DFT results

compound  symmetry  system  theory  remark  result
Sc3Hf2N4  C2/m  -  HSE06  -  D(E) averaged from about 0.4 eV below to about 0.4 eV above EF 0.233 states/eV per atom
ZrNb3N4  P-6m2  -  SevenNet-0 (machine-learned potential)  -  B0 305 GPa
Nb4AlSiC2  P-6m2  -  HSE06  -  theoretical band gap Eg 0.00 eV
InGa5As6  P-4m2  -  r2SCAN  -  theoretical widest gap in the density of states around EF 0.692 eV; theoretical occupied-unoccupied gap 0.692 eV
ZrN  I4/mmm  neutral vacant Zr site (Vac_Zr), +1.6% biaxial (001) strain, 32-atom supercell, Zr-rich conditions  r2SCAN  -  defect formation energy 2.98 eV
CaMgGe4O10  Pmc21  -  rigid-ion Morse (force field)  -  V/N 10.7 Å³ per atom
SrMg3SnN4  Cm  -  r2SCAN  -  V/N 14.1 Å³ per atom
La2GeMoO8  I-4  Al on the Ge site (Al_Ge), on 1 of 5 sublattice sites  r2SCAN  -  substitution energy E_sub -0.64 eV
Ga2AsSb  P1  -  r2SCAN  -  length of lattice vector a 4.179 angstrom; unit-cell edge length b 4.180 angstrom; c-axis lattice parameter 27.41 angstrom
Cd5ZnSe6  P3m1  neutral antisite Zn on the Se sublattice (Zn_Se) (site 5 of 6), supercell of 36 atoms  r2SCAN  -  average outward displacement of the defect's nearest neighbors 0.024 angstrom; maximum host-atom displacement 0.200 angstrom
Zr3Mn3Ge2Si (10-10)  P-62m  11.3 Å thick layer  r2SCAN  -  net spin moment 1.09 μB per atom
ZnIn2SnSb4 (100)  I-42m  16.0 Å thick layer  PBEsol  -  electron affinity 4.52 eV
V4GeSiN2 (11-20)  P-6m2  5.9 Å thick layer  LDA  doubtful: it includes the strain energy of another functional's geometry  surface energy σ 2.49 J/m2
K2PdO2  Cmc21  Ba on the K site (Ba_K) (18-fold site), on 1 of 12 sublattice sites  PBEsol  -  total magnetic moment per cell 1 μ_B; maximum site-projected spin moment 0.219 μ_B
Ca2AgIn8  P4/mmm  -  rev-vdW-DF2  -  D(E) averaged from about 0.4 eV below to about 0.4 eV above EF 0.444 states/eV per atom
wurtzite CdTe  P63mc  Zn substituting for Cd, 1 in 18  r2SCAN+rVV10  doubtful: it includes the strain energy of another functional's geometry  substitution energy E_sub 0.04 eV
ScAg5  P4/mmm  Cd on the Ag site (Cd_Ag) (next to 10 Ag), on 1 of 20 sublattice sites  HSE06  -  D(E) averaged from about 0.4 eV below to about 0.4 eV above EF 0.352 states/eV per atom
FePtPdNi (11-20)  R3m  8.0 Å thick layer  PBEsol  -  D(E) averaged from about 0.2 eV below to about 0.2 eV above EF 1.248 states/eV per atom; spin polarisation near the Fermi level -62.32 %; maximum site-projected spin moment 3.121 μ_B
Rh2Ni  Pmmn  -  HSE06  doubtful: it includes the strain energy of another functional's geometry  E_form -0.04 eV per atom
Cd5Zn2Se3Te4  P1  Li on the Cd site (Li_Cd) (site 5 of 5), on 1 of 10 sublattice sites  PBEsol  -  substitution energy E_sub -0.23 eV
HfTaSe3Te  P3m1  neutral vacant Se site (Vac_Se) (site 1 of 3), supercell of 24 atoms  r2SCAN+D3(BJ)  -  D(E) averaged from about 0.4 eV below to about 0.4 eV above EF 0.493 states/eV per atom
Cu2SiSSe2  Cmc21  (100) surface, 17.0 Å film  HSE06  -  ionization potential (IP) 5.65 eV
chalcopyrite AgAlS2  -  Pb on the Al site (Pb_Al), on 1 of 8 sublattice sites  r2SCAN  -  length of lattice vector a 5.749 angstrom; c-axis lattice parameter 10.60 angstrom; average bond length at the dopant site (4 nearest neighbors) 2.660 angstrom; relative change in volume per atom 3.426 %
Y3Ag2Al (10-10)  P-3m1  4.4 Å thick layer  rev-vdW-DF2  -  workfunction 3.30 eV